{"formula": "monoclinic HfO2(001) slab supported on non-crystalline SiO2", "case": "Hf atom (bonded to 5 O at 2.00 to 2.63 Å and 1 Hf at 3.24 Å; 1.7 Å from the defect's centre; 1.1 Å into the monoclinic HfO2 from the interface) at an O vacancy (charge 0; 0.7 Å into the monoclinic HfO2 from the interface) in a stack", "xc": "r2SCAN ΔSCF on HSE06 geometries", "remark": "atoms' shifts narrowly missed their lab check; one small model of the interface; the frozen core made Hf's shifts 21% too large in test molecules", "Hf 4f CLS vs. the average BE in the defect-free m-HfO2 interior [eV]": -0.69}